SevenNet-l3i5 (machine-learned potential) run on Ta2WReP4 in P-6m2, #187 finished: enthalpy of formation = -0.65 eV per atom
r2SCAN run on NbMo in Cmmm, #65 finished: enthalpy of formation = -0.08 eV per atom
BEEF-vdW run on PdAlO2 in R-3m, #166 finished: enthalpy of formation = -2.05 eV per atom
PET-MAD-S 1.6 (machine-learned potential) run on Mg4HfAg in P4/mmm, #123 finished: enthalpy of formation = -0.02 eV per atom
HSE06 run on Sc4As3Se in Pm-3m, #221 (remark: doubtful: it includes the strain energy of another functional's geometry) finished: enthalpy of formation = -1.70 eV per atom
WC run on Sr2CoAuP2 in P-6m2 finished: enthalpy of formation = -0.77 eV per atom
SOGGA run on TiIr in Cmmm, #65 finished: enthalpy of formation = -0.86 eV per atom
HSE06 run on IrCu3 in Pmmm, #47 finished: enthalpy of formation = 0.14 eV per atom